Calculated properties

According to LDA, WRh (P4/nmm, tetragonal) has a N(E) within ~0.2 eV of EF of 0.843 states/eV per atom, a Voigt–Reuss–Hill shear modulus of 116.9 GPa, a VRH Young's modulus of 313.6 GPa, a C11 of 437.4 GPa, a C12 of 312.6 GPa and a C13 of 267.3 GPa.
At the r²SCAN level, TiNiPtAl (F-43m) (at 8 GPa) shows an a-axis length of 5.983 Å, a theoretical density of 10.19 g/cm^3, a nearest-neighbor distance averaged over all atoms of 2.591 Å and an average of the 8 shortest interatomic distances from the Pt site of 2.591 Å.
According to r²SCAN, In2PAs (Pmn21) has a ΔEf of -0.38 eV/atom.
At the r²SCAN level, MgPd3Co2 (P-3m1, trigonal) (remark: without LO-TO splitting) shows a highest optical phonon frequency at Γ of 309 cm⁻¹.
At the PET-OMat-S (machine-learned potential) level, In3As2Sb (P3m1, trigonal) shows a V/N of 31.9 Å³/atom.
According to SevenNet-0 (machine-learned potential), Hf4AgCu (P4/mmm) has a C44 of 27.79 GPa, an isotropic Poisson ratio (VRH) of 0.402, a polycrystalline longitudinal sound velocity of 3.546 km/s, an isotropic aggregate VS of 1.435 km/s and a θD from elastic constants of 178.7 K.
At the PET-MAD-S 1.6 (machine-learned potential) level, Hg2ZnSeTe2 (I-4m2, tetragonal) shows a Voigt–Reuss–Hill shear modulus of 16.50 GPa, a VRH Young's modulus of 44.01 GPa, a C11 of 69.50 GPa, a C12 of 23.25 GPa, a C13 of 38.49 GPa and a C33 of 57.83 GPa.
At the HSE06 level, TiAgAl (P6_3/mmc, hexagonal) shows a theoretical bandgap of 0.00 eV.
According to HSE06, HfZrMoRh (P4mm, tetragonal) (remark: doubtful: differences from other cells or methods may come from unequal k-meshes, smearings or other settings) has a lowest zone-centre optic mode frequency (negative when imaginary) of 88.33 cm⁻¹.
According to GGA-PBEsol, RbKCaSnO4 (P2/m, monoclinic) (ε_biax = +1.5% in the (001) plane) (remark: without LO-TO splitting) has a highest optical phonon frequency at Γ of 502 cm⁻¹.
According to r2SCAN+SOC, ordered W1.5Mo0.5Rh (Fmm2, orthorhombic) (remark: doubtful: it includes the strain energy of another functional's geometry) has a ΔEf of 0.19 eV/atom.
At the LDA level, MgCd2S2Se (I-4m2, tetragonal) (ε_biax = +2.4% in the (001) plane) shows a theoretical smallest direct gap of 1.284 eV.